Formula	Symmetry	Case	Theory	Remark	Result
Ir thermal ALD on Ir(211) with CpIr(cod) as precursor and NH3 as co-reactant	-	doses: 10 Pa for 2 s then 100 Pa for 10 s, with 5 s purges, cod: 1,5-cyclooctadiene	a mean-field microkinetic model on optB88-vdW//rev-vdW-DF2 (worse than guessing on published processes)	this model missed its lab check; every site acts as a step edge in the model; the model has no sink for the precursor's carbon, so any that stays limits growth; no growth of Ir, with solid C favoured; that may be false, as this functional puts deposition too far uphill	net number of Ir atoms deposited per unit area per cycle at 100 °C 0.00 atoms/nm²; net number of Ir atoms deposited per unit area per cycle at 200 °C 0.00 atoms/nm²
W in place of one Si atom 0.6 Å below the Si-terminated hexagonal MoSi2(10-11) surface	-	-	rev-vdW-DF2	this method missed its lab check on pure metals	substitution energy of W for Si relative to bulk W and bulk Si 2.18 eV; E_seg (vs. equivalent site 4.5 Å deep, negative when this site is preferred) -0.28 eV
dimerized Si(100) (2×1) with a monolayer of Cl, one on each dimer atom	-	O atom (in O2S; bonded to S) of reacted SO2 (inserted into a surface Si-Si bond), 0.85 nm⁻² coverage	HSE06 ΔSCF on r2SCAN+rVV10 geometries	not checked against measurements; other products may be lower	ΔBE(O 1s) vs. O bonded to S in SO2(g) -3.54 eV
Pca2_1 HfO2 (101) slab in vacuum (8 cation layers)	-	polar axis ∥ c, 1×2 cell (73 Å²), F⁻ added on the (+) face and O→F substitution on the (−) face, 1 each per cell	r2SCAN+rVV10	not checked against measurements	bulk energy of the parent phase with respect to monoclinic P21/c bulk 44.8 meV per cation; difference in vacuum energy level, positively poled face minus negatively poled face -1.48 eV; change in ionization potential relative to the bare film (from the bulk VBM, averaged over both surfaces) 0.39 eV
clean TiN(100)	-	C atom (bonded to H, C and N; 4.3 Å above the adsorbate-free surface's top heavy atom) of intact adsorbed imidazole, 0.86 nm⁻² coverage	r2SCAN+rVV10	-	internuclear distance of the carbon-hydrogen bond 1.08 Å; C–C bond length 1.37 Å; internuclear distance of the carbon-nitrogen bond 1.37 Å
amorphous oxide with a metal composition of In:Ga:Zn = 1:1:2	-	Ga atom (neighbours O at 1.80, 1.85 and 1.87 Å; nearest metal Zn at 2.79 Å; 1.86 Å from the defect) with the most spin in its sphere at an O vacancy (charge +1; the missing O was bonded to 2 In, 1 Ga and 1 Zn; nearest metals Ga at 1.9 Å, In at 2.1 Å, Zn at 2.5 Å, In at 2.7 Å and Ga at 3.0 Å)	HSE06 on r2SCAN geometries	a learned potential made the glass; this form is never the stable one in HSE06	site-projected s spin magnetisation (PAW sphere) 0.055 electrons; np↑ − np↓ within the atomic PAW sphere 0.071 electrons; net spin of d character in the atom's projector augmented-wave sphere 0.011 electrons
a-InGaZnO4 with 6.9 OH/nm²	-	reaction O-H* + O-GaMe2* → (O)2GaMe* + CH4 (later ligand exchange; following O-H* + GaMe3 → O-GaMe2* + CH4; the grafted Ga is bonded to two O of the surface), 1.16 nm² surface cell	HSE06-D3(BJ)//r2SCAN+rVV10	not checked against measurements; one patch of a glass that a learned potential made	ΔEr at the best site identified, products at infinite separation 0.37 eV
an isolated pair of neutral C and Ge atoms	-	lowest electronic state found, relative to the separate atoms	scalar-relativistic r2SCAN	not checked against measurements	pair potential V(r) at r = 1.5 Å -2.184 eV
aqueous half-reaction [MoOF4(OH)]⁻ + H⁺ + e⁻ ⇌ [MoOF4(H2O)]⁻	-	-	ωB97M-V/C-PCM//B3LYP-D4 with no outer waters	the same calculation in ωB97M-V/SMD missed its lab check	standard reduction potential E° versus the standard hydrogen electrode 0.96 V
gas-phase reaction BiH2(NEtMe) → BiH2 + NEtMe	-	-	a collision-limit estimate on ωB97M-V//PBE0-D3(BJ)	not checked against measurements	upper bound on log10(k∞/s⁻¹) at 200 °C 1.4; upper bound on log10(k∞/s⁻¹) at 300 °C 4.3; upper bound on log10(k∞/s⁻¹) at 400 °C 6.4
the aqueous cleavage of the Si-Si bond of Si(SiH3)F2-SiH3 (a cluster model of silicon) by OH⁻ with N(CH3)4⁺	-	3 further explicit waters, etchant at 1 mol/L, its parts already together, associative path	ωB97M-V/C-PCM//B3LYP-D4	this method missed its lab check	relative Gibbs energy of the pre-reactive complex (25 °C, separated reactants as zero) 32.8 kJ/mol; ΔG(separated reactants → intermediate adduct) at 25 °C -64.1 kJ/mol; Gibbs energy ΔG of the second TS (silicon–silicon bond cleavage and hydrogen transfer) relative to the separate reactants at 25 °C -27.7 kJ/mol; Gibbs free energy of the product complex relative to the separated reactants at 25 °C -184.4 kJ/mol
α-PbO2-type TiO2 co-doped with 1 Sb on Ti sites and 1 N on O sites in 8 formula units	-	lowest-energy config. found, stress σ = 0	LDA	the same calculation in r2SCAN+rVV10 missed its lab check; these methods wrongly put other TiO2 phases below rutile; the α-PbO2-type cell's phonons weren't tested	relative phase energy E − E(rutile) -21.7 meV per formula unit
AlN	P63mc	cleavage through a sheet of As on N sites in the (10-10) plane, wurtzite structure, 1.62 As per nm² or 1 per 4 primitive cells of the plane, neutral cell, cut between atomic planes 1.79 Å apart, with Al and N outermost on both sides	PBEsol on rescaled r2SCAN geometries	not checked against measurements; may depend on the slab's thickness	segregation energy per As atom from the bulk to the relaxed fracture surface (negative for an embrittler) -3.71 eV; relative change in relaxed work of separation with respect to the pure crystal -20.4 %; relaxed work of separation W_sep (both surfaces combined) 3.73 J m⁻²
C	Fd-3m	O on C's site next to a vacancy of C, charge -1, spin 3/2, about Cs symmetry, nucleus: C with 3 C at 1.48 Å, with the most spin	r2SCAN on HSE06 geometries	the ground state is unsure; in a test radical the isotropic part was over 25% off the all-electron value	isotropic HFCC for ¹³C 76.0 MHz; anisotropic ¹³C HFC A_aniso (A∥ = A_iso + 2A_aniso) 26.4 MHz
CH2C(ad) → CHC(ad) + H(ad) on β-Mo2N(001) (Mo/N-terminated)	-	-	optB88-vdW//rev-vdW-DF2	the same calculation in rev-vdW-DF2 missed its lab check; the program warned about an electronic state	Ea from the adsorbed reactant 0.80 eV
clean (111) surface of copper	-	RuO4 adsorbed on a full inhibitor layer of acetic acid (bound by AcOH → C2H3O2* + ½ H2; 6.7 per nm²), 1.48 nm² supercell	r2SCAN+rVV10	the adsorbed precursor is ionized, so this holds only at about one per cell	shortest O–H distance between the molecule and an inhibitor (O in the molecule, H in the inhibitor) 2.31 Å; h(Ru) of the precursor above the uppermost heavy atom of the unperturbed layer 2.9 Å; net Bader charge on the adsorbed molecule -0.50 e
dissociation of adsorbed Rh(C2H4)2(acac) into adsorbed Rh(C2H4)2 and adsorbed acetylacetonate on the (111) surface of Rh	-	acac: acetylacetonate	rev-vdW-DF2	this method missed its lab check; it probably has a faster way to split	Ea from the adsorbed reactant 0.45 eV; transition-state energy relative to the gas-phase reactant -2.02 eV
gaseous CF3CHCHC(CF3)O	-	-	PBE0-D3(BJ)	-	C-O bond distance 1.20 Å; shortest C–C bond 1.320 Å; maximum C-C bond length 1.55 Å; C-H bond distance 1.08 Å; r_min(C–F) 1.320 Å; largest C-F bond distance 1.34 Å
corundum (alumina)	-	Al-site Ga adjacent to O-site N, charge -1, atom: Ga with 1 N at 1.83 Å and 5 O at 1.92 to 2.13 Å, part of the defect	r2SCAN ΔSCF	such values missed their lab check, which had only other elements	Ga 2p binding energy minus that of gallium substituting for aluminum in charge state 0 -1.06 eV; Ga 2p BE shift due to initial-state effects, relative to the Ga-on-Al defect at q = 0 -0.90 eV; core-hole screening contribution to the Ga 2p binding-energy shift with respect to substitutional Ga_Al with charge 0 -0.16 eV
amorphous SiO2 with 1.4 × 10¹⁴ free OH groups/cm²	-	etch step (*O)3Si(OH) + HF(g) + HF(g) → (*O)3SiF + HF(g) + H2O(g) (HF replacing OH, with a second HF as the proton's relay), surface Si with pre-reaction bonds to O of 1.62, 1.63, 1.65 and 1.66 Å, of which the 1.62 Å one breaks, lateral cell area 1.45 nm²	transition-state theory on RPBE//r2SCAN+rVV10	r2SCAN+rVV10 missed its lab check on barriers; a higher saddle may lie on the way; one patch of a glass that a learned potential made; one site of one small amorphous model; the surface is metastable, as it has a lower form	decadic logarithm of the barrier-crossing rate constant in s⁻¹ from the adsorbed state at 25 °C -2.1; decadic logarithm of the barrier-crossing rate constant in s⁻¹ from the adsorbed state at 250 °C 4.8; decadic logarithm of the barrier-crossing rate constant in s⁻¹ from the adsorbed state at 600 °C 8.5
TiSi2 (titanium disilicide)	Fddd, #70	free-standing wire, 1.32 nm across and running along [010],, axes chosen so that a < b < c, 81-atom Ti27Si54 repeat unit, axial transport at 300 K	RPBE on rescaled r2SCAN geometries	not checked against measurements; partly reconstructed from the ideal cut; the k-mesh may miscount a channel	Sharvin conductance 5.67 G₀; ballistic Landauer conductance per cross-sectional area G/A 0.313 ×10¹⁵ S/m²; specific ballistic conductance (G/A) divided by its bulk value 0.535; electrical conductivity normalized to the bulk value for the same constant relaxation time 0.177
O on Se's site beside a vacancy of Se across the layer in free-standing monolayer 2H-WSe2	-	-	r2SCAN+rVV10	a lower bound, as the guest's own compounds aren't counted; not checked against measurements	E_f (q = 0, W-rich, μ_O from O2 gas) -0.66 eV; E_f (q = 0, Se-rich, μ_O from O2 gas) 0.96 eV
β-silicon nitride	P6_3/m, #176	Al interstitial defect	r2SCAN	the guest may have taken a host atom's site	shortest Al–N bond length, q = 0 1.76 Å; shortest Al–N bond length, q = -1 1.78 Å
gaseous BFBr⁻	-	singlet, anion of: bromofluoroboron	ωB97X-D3(BJ)	-	ZPVE 0.101 eV
orthorhombic antipolar Hf0.5Zr0.5O2 (space group No. 61, Pbca) containing silicon on 12.5% of its cation sites	-	unstressed, disorder represented by a single Hf14Zr14Si4O64 quasirandom cell	HSE06 on r2SCAN+rVV10 geometries	not checked against measurements	calculated electronic band gap (counting any defect levels) 5.19 eV
gaseous Si(O)H2	-	name: dihydridooxosilicon	ωB97M-V//ωB97X-D3(BJ)	-	vertical IE 10.79 eV
P21/c ZrO2 with 6.25% of the cations replaced by La and 6.25% by Nb	-	unstressed, disorder represented by a single Zr28La2Nb2O64 quasirandom cell	r2SCAN+rVV10	-	mean static relative permittivity at constant strain 21.8; smallest principal component of the clamped static dielectric tensor 17.3; median principal value of the static relative permittivity tensor, constant strain 23.3; largest eigenvalue of the static dielectric tensor at fixed strain 24.8
bare Ru(0001)	-	surface Ru atom (bonded to H and 9 Ru; level with the adsorbate-free surface's top heavy atom) beside intact adsorbed NEt3, coverage 0.99 per nm²	PBEsol ΔSCF on r2SCAN+rVV10 geometries	its lab check passed, but had no case like this	Fermi-referenced Ru 3d5/2 XPS binding energy calibrated to a single measured peak 279.69 eV; Ru 3d5/2 binding energy shift relative to the substrate peak -0.30 eV
amorphous hydrogenated silicon carbonitride (a-SiCN:H) containing 39 at.% hydrogen (Si36N22C28H54 model)	-	reaction Si-H + HCl → Si-Cl + H2 of one molecule with one Si-H bond, at one 1.5 Å bond picked as typical, with the attacked Si bonded to 1 H, 1 N and 2 C, and the leaving H to 1 Si, before the molecule comes	r2SCAN+rVV10	the glass is a bond-switching model	net charge on the attacked Si by Bader partitioning 2.77 e; net Bader charge on the departing H -0.67 e
gaseous Ta(NH2)5	-	name: pentaamidotantalum	ωB97M-V without VV10//ωB97X-D3(BJ)	-	permanent electric dipole moment 0.17 D
gas-phase electron–CFI collision process yielding the CI⁺ fragment ion, a neutral F atom and 2 free electrons	-	-	B2GP-PLYP-D3(BJ)//ωB97X-D3(BJ)	this method's mean absolute error is over its lab check's limit	minimum energy thermochemically required for the reaction at 0 K 13.30 eV
gaseous WCl5(NHMe2)	-	name: pentachloro(dimethylamine)tungsten	r2SCAN-D4//ωB97X-D3(BJ)	not checked against measurements	vertical IE 7.79 eV; adiabatic ionization energy 7.70 eV; vertical electron affinity 2.63 eV; EA (adiabatic) 2.92 eV; anion VDE 3.06 eV